According to DFT-PBEsol, a substitutional bromine impurity at the tellurium site (Br_Te) (site 1 of 2) in a sheet of WTe2 (6.25% Br-doped) has a thickness d from the bottommost to the topmost atom of 4.192 Å, a ⟨dNN⟩ (dopant site, 3-fold coordination) of 2.735 Å and a relative variation of the area per atom of -0.299 %.